Computed values

Sn2GeTe2Se4, sheet / PET-MAD-S 1.6 (machine-learned potential) / ΔE_mix vs. isostructural 2D Sn2GeSe6 and 2D Sn2GeTe6 13.37 meV per atom